Calculated properties

## Fe3Al2Si3 (P-1)
Boltzmann equation in the hybrid HSE06 results
off-diagonal share of the lattice thermal conductivity at 300 K in an HSE06 BTE calculation: 2.93 %
κL,max/κL,min at 300 K (HSE06, BTE): 1.24
lowest principal lattice thermal conductivity (LTC) at 300 K from an HSE06 phonon BTE calculation: 12.14 W/m·K
average fractional linewidth Γ/ω at T = 300 K from the HSE06 phonon BTE: 0.63 %
κl,avg (HSE06, T = 300 K): 13.86 W/m·K

## rhombohedral ScCr(BO3)2 (No. 148)
Boltzmann equation in the hybrid HSE06 results
off-diagonal share of the lattice thermal conductivity at 300 K in an HSE06 BTE calculation: 1.17 %
average fractional linewidth Γ/ω at T = 300 K from the HSE06 phonon BTE: 0.69 %

## tetragonal SnGeSi2 (No. 122)
Boltzmann equation in the hybrid HSE06 results
off-diagonal share of the lattice thermal conductivity at 300 K in an HSE06 BTE calculation: 0.35 %
κL,max/κL,min at 300 K (HSE06, BTE): 1.12
lowest principal lattice thermal conductivity (LTC) at 300 K from an HSE06 phonon BTE calculation: 52.78 W/m·K
average fractional linewidth Γ/ω at T = 300 K from the HSE06 phonon BTE: 0.18 %
κl,avg (HSE06, T = 300 K): 57.0 W/m·K

## Pt2TiO6 (P21212)
Boltzmann equation in the hybrid HSE06 results
off-diagonal share of the lattice thermal conductivity at 300 K in an HSE06 BTE calculation: 5.12 %
κL,max/κL,min at 300 K (HSE06, BTE): 1.20
lowest principal lattice thermal conductivity (LTC) at 300 K from an HSE06 phonon BTE calculation: 9.05 W/m·K
average fractional linewidth Γ/ω at T = 300 K from the HSE06 phonon BTE: 1.78 %
κl,avg (HSE06, T = 300 K): 9.8 W/m·K

## 4H-AlN
Boltzmann equation in the hybrid HSE06 results
off-diagonal share of the lattice thermal conductivity at 300 K in an HSE06 BTE calculation: 0.08 %
κL,max/κL,min at 300 K (HSE06, BTE): 1.29
lowest principal lattice thermal conductivity (LTC) at 300 K from an HSE06 phonon BTE calculation: 200.88 W/m·K
average fractional linewidth Γ/ω at T = 300 K from the HSE06 phonon BTE: 0.19 %
mean phonon thermal conductivity at 300 K from Boltzmann transport with the HSE06 hybrid functional: 239.12 W/m·K
average lattice thermal conductivity at 300 K for a grain size of 20 nm (HSE06): 31.5 W/m·K
experiment: AlN (phase not stated): thermal conductivity = 185 W/(m K) (ceramic, sintered with 5% YF3, yttrium aluminate second phase)

## monoclinic Sr2Hf3O8 (strontium hafnium oxide) (No. 12)
Boltzmann equation in the hybrid HSE06 results
off-diagonal share of the lattice thermal conductivity at 300 K in an HSE06 BTE calculation: 3.73 %
κL,max/κL,min at 300 K (HSE06, BTE): 1.68
lowest principal lattice thermal conductivity (LTC) at 300 K from an HSE06 phonon BTE calculation: 5.03 W/m·K
mean phonon Γ/ω (HSE06, 300 K): 1.9 %
mean phonon thermal conductivity at 300 K from Boltzmann transport with the HSE06 hybrid functional: 6.92 W/m·K

## orthorhombic Be2PN3 (No. 62)
Boltzmann equation in the hybrid HSE06 results
off-diagonal share of the lattice thermal conductivity at 300 K in an HSE06 BTE calculation: 0.42 %
κL,max/κL,min at 300 K (HSE06, BTE): 1.35
lowest principal lattice thermal conductivity (LTC) at 300 K from an HSE06 phonon BTE calculation: 81.39 W/m·K
average fractional linewidth Γ/ω at T = 300 K from the HSE06 phonon BTE: 0.26 %
mean phonon thermal conductivity at 300 K from Boltzmann transport with the HSE06 hybrid functional: 99.22 W/m·K
average lattice thermal conductivity at 300 K for a grain size of 20 nm (HSE06): 18.2 W/m·K

## paracelsian (BaAl2Si2O8)
Boltzmann equation in the hybrid HSE06 results
off-diagonal share of the lattice thermal conductivity at 300 K in an HSE06 BTE calculation: 14.73 %
κL,max/κL,min at 300 K (HSE06, BTE): 1.23
average fractional linewidth Γ/ω at T = 300 K from the HSE06 phonon BTE: 1.49 %

## orthorhombic SrSc2O4 (strontium scandium oxide) (No. 63)
Boltzmann equation in the hybrid HSE06 results
off-diagonal share of the lattice thermal conductivity at 300 K in an HSE06 BTE calculation: 5.42 %
κL,max/κL,min at 300 K (HSE06, BTE): 1.61
lowest principal lattice thermal conductivity (LTC) at 300 K from an HSE06 phonon BTE calculation: 6.65 W/m·K
mean phonon Γ/ω (HSE06, 300 K): 2.1 %
mean phonon thermal conductivity at 300 K from Boltzmann transport with the HSE06 hybrid functional: 8.29 W/m·K

## triclinic K5CuO4 (potassium copper oxide) (No. 2)
Boltzmann equation in the hybrid HSE06 results
off-diagonal share of the lattice thermal conductivity at 300 K in an HSE06 BTE calculation: 31.31 %
κL,max/κL,min at 300 K (HSE06, BTE): 1.53
lowest principal lattice thermal conductivity (LTC) at 300 K from an HSE06 phonon BTE calculation: 0.87 W/m·K
average fractional linewidth Γ/ω at T = 300 K from the HSE06 phonon BTE: 5.58 %
κl,avg (HSE06, T = 300 K): 1.1 W/m·K

## orthorhombic Hf(CN2)2 (No. 60)
Boltzmann equation in the hybrid HSE06 results
off-diagonal share of the lattice thermal conductivity at 300 K in an HSE06 BTE calculation: 16.00 %
κL,max/κL,min at 300 K (HSE06, BTE): 1.64
phonon thermal conductivity κph at 300 K in the direction of poorest heat conduction, calculated with HSE06: 1.80 W/m·K
average fractional linewidth Γ/ω at T = 300 K from the HSE06 phonon BTE: 3.50 %
mean phonon thermal conductivity at 300 K from Boltzmann transport with the HSE06 hybrid functional: 2.23 W/m·K

## monoclinic ScGa2RhO6 (scandium gallium rhodium oxide) (No. 11)
Boltzmann equation in the hybrid HSE06 results
off-diagonal share of the lattice thermal conductivity at 300 K in an HSE06 BTE calculation: 1.15 %
κL,max/κL,min at 300 K (HSE06, BTE): 3.01
lowest principal lattice thermal conductivity (LTC) at 300 K from an HSE06 phonon BTE calculation: 14.71 W/m·K
average fractional linewidth Γ/ω at T = 300 K from the HSE06 phonon BTE: 0.73 %
κl,avg (HSE06, T = 300 K): 26.9 W/m·K

## Mg3V2O8 (R-3m)
Boltzmann equation in the hybrid HSE06 results
off-diagonal share of the lattice thermal conductivity at 300 K in an HSE06 BTE calculation: 7.14 %
κL,max/κL,min at 300 K (HSE06, BTE): 1.29
lowest principal lattice thermal conductivity (LTC) at 300 K from an HSE06 phonon BTE calculation: 6.52 W/m·K
average fractional linewidth Γ/ω at T = 300 K from the HSE06 phonon BTE: 1.88 %
κl,avg (HSE06, T = 300 K): 7.14 W/m·K

## tetragonal MgRu2O6 (magnesium ruthenium oxide) (No. 136)
Boltzmann equation in the hybrid HSE06 results
off-diagonal share of the lattice thermal conductivity at 300 K in an HSE06 BTE calculation: 2.00 %
mean phonon Γ/ω (HSE06, 300 K): 1.2 %

## tetragonal AgAl3As2Se2 (No. 115)
Boltzmann equation in the hybrid HSE06 results
off-diagonal share of the lattice thermal conductivity at 300 K in an HSE06 BTE calculation: 3.51 %
κL,max/κL,min at 300 K (HSE06, BTE): 3.20
lowest principal lattice thermal conductivity (LTC) at 300 K from an HSE06 phonon BTE calculation: 1.29 W/m·K
average fractional linewidth Γ/ω at T = 300 K from the HSE06 phonon BTE: 2.21 %
mean phonon thermal conductivity at 300 K from Boltzmann transport with the HSE06 hybrid functional: 3.18 W/m·K
average lattice thermal conductivity at 300 K for a grain size of 50 nm (HSE06): 2 W/m·K

## 4H-GaN (P63mc)
Boltzmann equation in the hybrid HSE06 results
off-diagonal share of the lattice thermal conductivity at 300 K in an HSE06 BTE calculation: 0.07 %
κL,max/κL,min at 300 K (HSE06, BTE): 1.14
lowest principal lattice thermal conductivity (LTC) at 300 K from an HSE06 phonon BTE calculation: 163.02 W/m·K
average fractional linewidth Γ/ω at T = 300 K from the HSE06 phonon BTE: 0.17 %
mean phonon thermal conductivity at 300 K from Boltzmann transport with the HSE06 hybrid functional: 178.51 W/m·K
average lattice thermal conductivity at 300 K for a grain size of 20 nm (HSE06): 18.7 W/m·K
experiment: GaN (wurtzite, P63mc): thermal conductivity = 2.3 W/(cm K) (298 K)

## monoclinic Na2PrIO6 (No. 14)
Boltzmann equation in the hybrid HSE06 results
off-diagonal share of the lattice thermal conductivity at 300 K in an HSE06 BTE calculation: 38.83 %
lattice thermal conductivity anisotropy κ_max/κ_min at 300 K (HSE06): 1.1
phonon thermal conductivity κph at 300 K in the direction of poorest heat conduction, calculated with HSE06: 1.12 W/m·K
mean phonon Γ/ω (HSE06, 300 K): 5.7 %
mean phonon thermal conductivity at 300 K from Boltzmann transport with the HSE06 hybrid functional: 1.17 W/m·K

## orthorhombic ZnTa2O6
Boltzmann equation in the hybrid HSE06 results
off-diagonal share of the lattice thermal conductivity at 300 K in an HSE06 BTE calculation: 20.05 %
lattice thermal conductivity anisotropy κ_max/κ_min at 300 K (HSE06): 1.7
phonon thermal conductivity κph at 300 K in the direction of poorest heat conduction, calculated with HSE06: 2.36 W/m·K
mean phonon Γ/ω (HSE06, 300 K): 2.9 %
mean phonon thermal conductivity at 300 K from Boltzmann transport with the HSE06 hybrid functional: 3.12 W/m·K

## cubic Sc4C3 (scandium carbide) (No. 220)
Boltzmann equation in the hybrid HSE06 results
off-diagonal share of the lattice thermal conductivity at 300 K in an HSE06 BTE calculation: 6.43 %
κL,max/κL,min at 300 K (HSE06, BTE): 1.00
lowest principal lattice thermal conductivity (LTC) at 300 K from an HSE06 phonon BTE calculation: 11.79 W/m·K
average fractional linewidth Γ/ω at T = 300 K from the HSE06 phonon BTE: 0.96 %
κl,avg (HSE06, T = 300 K): 11.8 W/m·K

## tetragonal Rh2TeO6 (No. 136)
Boltzmann equation in the hybrid HSE06 results
off-diagonal share of the lattice thermal conductivity at 300 K in an HSE06 BTE calculation: 1.49 %
κL,max/κL,min at 300 K (HSE06, BTE): 1.82
lowest principal lattice thermal conductivity (LTC) at 300 K from an HSE06 phonon BTE calculation: 24.23 W/m·K
average fractional linewidth Γ/ω at T = 300 K from the HSE06 phonon BTE: 0.65 %
κl,avg (HSE06, T = 300 K): 30.9 W/m·K

## orthorhombic Gd3GaO6 (gadolinium gallium oxide) (No. 36)
Boltzmann equation in the hybrid HSE06 results
off-diagonal share of the lattice thermal conductivity at 300 K in an HSE06 BTE calculation: 8.89 %
mean phonon Γ/ω (HSE06, 300 K): 2.2 %

## monoclinic Bi2CoMnO6 (bismuth cobalt manganese oxide) (No. 15)
Boltzmann equation in the hybrid HSE06 results
off-diagonal share of the lattice thermal conductivity at 300 K in an HSE06 BTE calculation: 20.91 %
average fractional linewidth Γ/ω at T = 300 K from the HSE06 phonon BTE: 3.62 %

## hexagonal Y3CuSnS7 (yttrium copper tin sulfide) (No. 173)
Boltzmann equation in the hybrid HSE06 results
off-diagonal share of the lattice thermal conductivity at 300 K in an HSE06 BTE calculation: 16.89 %
lattice thermal conductivity anisotropy κ_max/κ_min at 300 K (HSE06): 1.2
phonon thermal conductivity κph at 300 K in the direction of poorest heat conduction, calculated with HSE06: 1.15 W/m·K
mean phonon Γ/ω (HSE06, 300 K): 2.3 %
mean phonon thermal conductivity at 300 K from Boltzmann transport with the HSE06 hybrid functional: 1.25 W/m·K

## tetragonal LaSeS (No. 100)
Boltzmann equation in the hybrid HSE06 results
off-diagonal share of the lattice thermal conductivity at 300 K in an HSE06 BTE calculation: 14.19 %
average fractional linewidth Γ/ω at T = 300 K from the HSE06 phonon BTE: 2.18 %

## orthorhombic InGa5N6 (indium gallium nitride) (No. 31)
Boltzmann equation in the hybrid HSE06 results
off-diagonal share of the lattice thermal conductivity at 300 K in an HSE06 BTE calculation: 0.30 %
κL,max/κL,min at 300 K (HSE06, BTE): 1.17
lowest principal lattice thermal conductivity (LTC) at 300 K from an HSE06 phonon BTE calculation: 84.08 W/m·K
average fractional linewidth Γ/ω at T = 300 K from the HSE06 phonon BTE: 0.22 %
κl,avg (HSE06, T = 300 K): 88.9 W/m·K

## GeSiS4 (I-4)
Boltzmann equation in the hybrid HSE06 results
off-diagonal share of the lattice thermal conductivity at 300 K in an HSE06 BTE calculation: 1.00 %
κL,max/κL,min at 300 K (HSE06, BTE): 1.26
lowest principal lattice thermal conductivity (LTC) at 300 K from an HSE06 phonon BTE calculation: 9.14 W/m·K
average fractional linewidth Γ/ω at T = 300 K from the HSE06 phonon BTE: 0.70 %
mean phonon thermal conductivity at 300 K from Boltzmann transport with the HSE06 hybrid functional: 9.94 W/m·K
average lattice thermal conductivity at 300 K for a grain size of 20 nm (HSE06): 3 W/m·K

## tetragonal Ga3AlP4 (gallium aluminum phosphide) (No. 121)
Boltzmann equation in the hybrid HSE06 results
off-diagonal share of the lattice thermal conductivity at 300 K in an HSE06 BTE calculation: 0.19 %
κL,max/κL,min at 300 K (HSE06, BTE): 1.01
lowest principal lattice thermal conductivity (LTC) at 300 K from an HSE06 phonon BTE calculation: 57.99 W/m·K
mean phonon Γ/ω (HSE06, 300 K): 0.6 %
κl,avg (HSE06, T = 300 K): 58.25 W/m·K

## Ca5Al6O14 (Cmc21)
Boltzmann equation in the hybrid HSE06 results
off-diagonal share of the lattice thermal conductivity at 300 K in an HSE06 BTE calculation: 31.90 %
average fractional linewidth Γ/ω at T = 300 K from the HSE06 phonon BTE: 2.44 %

## monoclinic KCaWReO8 (No. 13)
Boltzmann equation in the hybrid HSE06 results
off-diagonal share of the lattice thermal conductivity at 300 K in an HSE06 BTE calculation: 50.38 %
average fractional linewidth Γ/ω at T = 300 K from the HSE06 phonon BTE: 7.09 %

## hexagonal ZnO (zinc oxide) (No. 186)
Boltzmann equation in the hybrid HSE06 results
off-diagonal share of the lattice thermal conductivity at 300 K in an HSE06 BTE calculation: 0.84 %
κL,max/κL,min at 300 K (HSE06, BTE): 1.02
lowest principal lattice thermal conductivity (LTC) at 300 K from an HSE06 phonon BTE calculation: 42.00 W/m·K
average fractional linewidth Γ/ω at T = 300 K from the HSE06 phonon BTE: 0.86 %
κl,avg (HSE06, T = 300 K): 42.6 W/m·K
experiment: ZnO (wurtzite, P63mc): thermal conductivity = 60 W/(m K) (300 K)

## orthorhombic ScAlO3 (scandium aluminum oxide) (No. 33)
Boltzmann equation in the hybrid HSE06 results
off-diagonal share of the lattice thermal conductivity at 300 K in an HSE06 BTE calculation: 17.97 %
κL,max/κL,min at 300 K (HSE06, BTE): 1.49
lowest principal lattice thermal conductivity (LTC) at 300 K from an HSE06 phonon BTE calculation: 4.13 W/m·K
average fractional linewidth Γ/ω at T = 300 K from the HSE06 phonon BTE: 1.60 %
mean phonon thermal conductivity at 300 K from Boltzmann transport with the HSE06 hybrid functional: 4.94 W/m·K
average lattice thermal conductivity at 300 K for a grain size of 20 nm (HSE06): 2.8 W/m·K

## Lu2GeO5 (C2/c)
Boltzmann equation in the hybrid HSE06 results
off-diagonal share of the lattice thermal conductivity at 300 K in an HSE06 BTE calculation: 12.84 %
κL,max/κL,min at 300 K (HSE06, BTE): 1.38
lowest principal lattice thermal conductivity (LTC) at 300 K from an HSE06 phonon BTE calculation: 2.67 W/m·K
average fractional linewidth Γ/ω at T = 300 K from the HSE06 phonon BTE: 2.22 %
κl,avg (HSE06, T = 300 K): 3.15 W/m·K